Computed values

compound  space group  functional  volume per atom [Å³ per atom]
ReNb8  I4/mmm  HISS  17